| Formula | Symmetry | System | Method | a-axis lattice constant [Å] | Unit-cell parameter c [Å] | Mean distance between the dopant and its 6 nearest neighbours [Å] | Volumetric strain based on volume per atom [%] |
|---|---|---|---|---|---|---|---|
| Y8GaSe4S3 | #166 | I at the Se position (site 2 of 2), x_I = 25% | r²SCAN | 8.075 | 20.36 | 3.136 | 3.345 |